DFT results

When SrAg in Pnma is calculated with r2SCAN, the spectral reflectance R(λ) at 450 nm is 62 %, the spectral reflectance R(λ) at 550 nm is 60 %, the spectral reflectance R(λ) at 633 nm is 65 % and the spectral reflectance R(λ) at 650 nm is 65 %.
When monoclinic NaCaMnCl₅ in C2/c is calculated with r2SCAN+U+rVV10, the E_form is -2.09 eV/atom.
We ran r2SCAN on tetragonal Ti₂AuZn₂ in P4/mbm and found that its DOS at the Fermi level (SOC included) is 0.62 per eV per atom.
We ran r2SCAN on monoclinic Sr₂CuAsN in P2₁/m and found that its 4d-projected local density of states at the Fermi level per eV per strontium atom is 0.14, its 3d-projected local density of states at the Fermi level per eV per copper atom is 0.44, its 4s-projected local density of states at the Fermi level per eV per arsenic atom is 0.025, its 4p-projected local density of states at the Fermi level per eV per arsenic atom is 0.56 and its 2p-projected local density of states at the Fermi level per eV per nitrogen atom is 0.64.
When ScRuZn4 in F-43m is calculated with r2SCAN, the shear modulus G is 80.5 GPa, the Young's modulus is 202 GPa, the Poisson's ratio σ is 0.25, the mass per unit volume is 7.88 g/cm³, the incompressibility K is 137 GPa and the A^U is 0.00.
When monoclinic CePtBr₆ in C2/m is calculated with r2SCAN+rVV10, the CBM effective mass is 22.00 m0.
We ran r2SCAN+rVV10 on orthorhombic Ca₅Sb₂Te₂ in Cmce and found that its shortest Ca–Sb bond length is 3.06 Å and its shortest Ca–Te bond length is 3.15 Å.
We ran r2SCAN on La3Ni3Zn in Cmcm and found that its electron occupation of the 3d subshell per zinc atom is 9.9 and its mean energy of the filled zinc 3d states measured from the Fermi level is -7.29 eV.
We ran r2SCAN on orthorhombic Nb₂Ru₂In in Cmcm and found that its imaginary part of the interband dielectric function at 0.5 eV is 28, its imaginary part of the interband dielectric function at 0.75 eV is 33, its imaginary part of the interband dielectric function at 1 eV is 44, its imaginary part of the interband dielectric function at 1.25 eV is 38, its imaginary part of the interband dielectric function at 1.5 eV is 31 and its imaginary part of the interband dielectric function at 2 eV is 34.
When orthorhombic Ta₆NbAl in Cmmm is calculated with r2SCAN, the unscreened free-electron (Drude) plasma energy is 3.84 eV, the smallest eigenvalue of the unscreened plasma frequency tensor is 3.20 eV, the lowest plasmon frequency is 21.55 eV, the −Re(ε)/Im(ε) at a wavelength of 633 nm is 0.33, the solar energy absorption of an opaque layer is 36 % and the fraction of daylight transmitted by a 10-nm-thick film is 22 %.
We ran HSE06 on SnTe in Pm-3m and found that its calculated band gap E_g is 0.00 eV. As measured, SnTe (rock-salt, Fm-3m) has a band gap of 0.3 eV (0 K, direct).
When tetragonal SrAuZnGa₂ in I4̄m2 is calculated with r2SCAN, the electron occupation of the 4p subshell per gallium atom is 2.9 and the mean energy of the filled gallium 4p states measured from the Fermi level is -2.62 eV.